formula, symmetry, system, method, remark, result
CuCeCaO₄, "Aem2, #39", +1% biaxial (001) strain at constant perpendicular cell length, MACE-MPA-0 (machine-learned potential), -, "energy relative to the unstrained cell 1.837 meV/atom; mean in-plane stress, positive in tension 2.212 GPa"
SmPd2Ga2, I4/mmm, +2% biaxial strain in the (110) plane, SevenNet-l3i5 (machine-learned potential), doubtful: it relaxed to a cell whose proportions differ from the given one's by over 8%, "energy relative to the unstrained cell 4.598 meV/atom; mean in-plane stress, positive in tension 1.990 GPa"
In3GaAs2Sb2, R3m, -0.5% uniaxial strain along [11-20], DFT-PBE, -, "energy relative to the unstrained cell 0.124 meV/atom; uniaxial stress, positive in tension -0.271 GPa"
Ti2Si3C5, P3m1, +2.4% uniaxial strain along [1-100], MACE-MPA-0 (machine-learned potential), -, "energy relative to the unstrained cell 5.568 meV/atom; uniaxial stress, positive in tension 6.397 GPa"
2H-SiGe, -, "ε = +2% along [11̄00], all other strain components zero", DFT-PBE, -, "energy relative to the unstrained cell 4.188 meV/atom; uniaxial stress, positive in tension 3.014 GPa"
SmSbTe, "P4/nmm, #129", +3% biaxial (110) strain at constant perpendicular cell length, MACE-MPA-0 (machine-learned potential), -, "energy relative to the unstrained cell 22.02 meV/atom; mean in-plane stress, positive in tension 3.714 GPa"
OsCaBa₂O₆, "Fm3̄m, #225", "(111) biaxial strain, ε = -1%", PET-OMat-S (machine-learned potential), not the ground state, "energy relative to the unstrained cell 1.852 meV/atom; mean in-plane stress, positive in tension -1.960 GPa"
Al₂Ga₃In₃N₈, "Cm, #8", "(100) biaxial strain, ε = +3%", GFN1-xTB (tight binding), -, "energy relative to the unstrained cell 12.65 meV/atom; mean in-plane stress, positive in tension 4.496 GPa"